Calculated properties

| Formula | Symmetry | Case | Functional | Result |
|---|---|---|---|---|
| tetragonal ordered Sn0.5Ge0.5S | P4/mmm, #123 | - | DFT-PBE | compression modulus 58 GPa |
| PbGe2SnTe5 | P3m1 | at 2 GPa | rev-vdW-DF2 | relative volume change -4.803 % |